r2SCAN+rVV10 predicts that the reaction MeSH → CH3S* + H* (by C-H scission; MeSH = methanethiol) on clean Cu(111) (slab cell with a surface area of 0.88 nm²) has a d_TS(C–H) of the bond cleaved in the reaction of 1.68 Å and a lower bound on the imaginary frequency along the reaction coordinate at the transition state of 1004 cm⁻¹.